First-principles data

- Cu2IO6 (space group C2/m): r2SCAN maximum local magnetic moment 0.85 μB, saturation magnetization 0.32 T, magnitude of the spin polarization at the Fermi level 100 %, E(lowest non-FM order) − E(FM) 1 meV per magnetic atom